Pd-Pb-Bi compound Pd2PbBi4 in I4/mmm; PBEsol with the coupling to phonons; Sommerfeld coefficient γ: 13.81 mJ/(mol K²)
BeSiN2 in P-4m2; Slack's formula on r²SCAN's elastic constants; lattice thermal conductivity at 300 K by Slack's formula: 175.6 W/(m K)